the reaction chd* → cyclo[CH2CHCHCHCHCH]* + H* on Rh(111) precovered with 1.9 acac per nm² (1.57 nm² cell, acac: acetylacetonate, chd: 1,3-cyclohexadiene) was studied in harmonic transition-state theory on optB88-vdW//rev-vdW-DF2 (remark: the same calculation in rev-vdW-DF2 missed its lab check on clean surfaces' barriers; any barrier to entering the layer is left out; may be too fast, as any rise to the separated fragments isn't counted), where its log10(reaction probability per collision from the gas) at 300 °C, site blocking by the layer ignored equals 0.0.

[V(C$_{6}$H$_{4}$O$_{2}$)(H$_{2}$O)$_{4}$]⁺(aq) (octahedral, triplet, ligand bound by 2 phenolic O; ligand, in any protonation state: catecholate) was studied in B3LYP-D4/C-PCM with 12 explicit outer waters, where its mean V–O(phenolic) bond length equals 1.970 angstrom, its mean vanadium–oxygen distance for inner-sphere water ligands equals 2.057 angstrom, its number of solute–H···OH₂ hydrogen bonds to the outer waters equals 8 and its number of hydrogen bonds donated to the solute by outer-shell water molecules equals 4.

Within r2SCAN+rVV10, a surface O atom (bonded to H and Ta, and to Al of the adsorbate; 0.8 Å below the adsorbate-free surface's top heavy atom; one of 2 alike) beside the adsorbed product of the step O-H* + AlMe2Cl → O-AlMeCl* + CH4 on amorphous Ta2O5 with 4.7 OH per nm² (coverage 0.79 per nm²) (remark: one small patch, and a learned potential made the glass; the surface is metastable, as it has a lower form; the product may have lower forms) is found to have an O-H bond distance of 0.96 angstrom, an O-Ta bond distance of 2.06 angstrom and an O–Al(ads) bond length of 1.93 angstrom.

The 13 O atoms (those within 4 Å of the defect) at an O vacancy holding one H (charge +1; as H on metal; the missing O was bonded to 1 In, 2 Ga and 1 Zn; nearest metals Ga at 1.8 Å, Zn at 1.8 Å, In at 2.2 Å, Ga at 2.9 Å and In at 3.7 Å) in amorphous In-Ga-Zn oxide (In:Ga:Zn = 2:1:1) was studied in r²SCAN (remark: not checked against measurements; a learned potential made the glass; without the cell's charged background, about 0.2 eV higher per unit of positive charge), where its average initial-state O 1s core-level binding energy shift relative to the same atoms in the defect-free structure equals -0.14 eV.

Fe on Ga's site next to Li on Ga's site in beta-Ga2O3 (C2/m) (charge +1, spin 3, on the Ga site with 4 O at a mean 1.84 Å and the Ga site with 6 O at a mean 2.00 Å, about C1 symmetry, nucleus: O with 2 Ga at 1.89 to 2.01 Å and 1 Li at 1.92 Å, 3.54 Å from the atom with the most spin) was studied in HSE, where its PAW-sphere p spin population of the atom equals 0.658 electrons.

The band of the symmetric Mo-Si stretch of SiH bonded to four Mo (one mode per cell) at the reacting site after the step SiH2* → SiH* + H* (earlier: SiH4 dissociates at its bond to H, then the fragment gives H to the face) on adsorbate-free Mo(110) (1.1 nm² cell) was studied in r2SCAN+rVV10 (remark: not checked against measurements; the product may have lower forms), where its IR intensity per cell from the dynamic dipole normal to the surface equals 0.7 km/mol.

Within r²SCAN, substitutional P on the C site at the Si-core 90° Shockley partial in SiC (F$\bar{4}$3m) (Burgers vector 1/6⟨112⟩, line along ⟨110⟩, glide plane (111), core structure: glide set, with the double-period reconstruction, one defect per 12.3 Å of line) (remark: this method missed its lab check in Si) is found to have an E$_{b}$ to the dislocation (q = +1, E$_{b}$ > 0 attractive) of 1.60 eV.

Within RPBE//rev-vdW-DF2, the surface reaction SiH$_{4}$(ads) → SiH$_{3}$(ads) + H(ads) on Ni/Si-terminated NiSi(111) initially covered with PF$_{3}$ at 2.6 per nm² (1.16 nm² cell) (remark: the reactant is unbound in this method, so this means little) is found to have a forward barrier E$_{a}$,fwd, referenced to the adsorbed reactant of 0.31 eV.